First-principles data

## Cs2NpSe3 (C2/m)
r2SCAN+rVV10 results
electron mass parallel to the b-axis: 9.6 m_e
electron effective mass at 3° from the a axis: 24 m_e

## TlMg(SO4)2 (R-3)
DFT (r2SCAN) results
effective mass of electrons in the (001) plane: 1.4 m_e
c-axis electron effective mass: 22 m_e

## lanthanum nickel aluminum oxide (La4NiAl3O12) (I4/mmm)
r2SCAN+U results
effective mass of electrons in the (001) plane: 8.8 m_e
c-axis electron effective mass: 3.3 m_e

## SrCu2F8 (C2/m)
r2SCAN+rVV10 results
electron effective mass m* parallel to the reciprocal axis a*: 2.1 m_e
electron mass parallel to the b-axis: 2.2 m_e
c-axis electron effective mass: 8.4 m_e

## CsO3 (P21/c)
DFT (r2SCAN) results
electron mass parallel to the b-axis: 11 m_e
electron effective mass at 10° from the a axis: 12 m_e
electron mass 10° off the ab-plane normal: 28 m_e

## sodium lithium cerium sulfide (Na2LiCe3S6) (C2/m)
DFT (r2SCAN) results
me* (⊥ ab): 2.2 m_e
a-axis electron effective mass: 3.6 m_e
electron mass parallel to the b-axis: 3.9 m_e

## magnesium zinc nickel oxide (MgZnNi4O8) (C2/m)
r2SCAN+U results
me* at 3° from the (100) plane normal: 0.74 m_e
electron mass parallel to the b-axis: 0.98 m_e
effective mass mn* for electrons 3° away from the c axis: 1.0 m_e

## Rb2WI2Cl4 (I4/mmm)
r2SCAN+U+rVV10 results
effective mass of electrons in the (001) plane: 1.8 m_e

## UO2Br2 (Pnma)
DFT (r2SCAN) results
electron mass parallel to the b-axis: 11 m_e

## TlZnPO4 (P21)
DFT (r2SCAN) results
electron effective mass at 11° from the a axis: 0.66 m_e
electron mass parallel to the b-axis: 0.76 m_e
electron mass 11° off the ab-plane normal: 0.85 m_e

## Cu3Fe4(PO4)6 (P-1)
r2SCAN+U results
electron mass parallel to the b-axis: 8.2 m_e

## BaSn2I6 (R-3m)
r2SCAN+rVV10 results
effective mass of electrons in the (001) plane: 0.29 m_e
c-axis electron effective mass: 15 m_e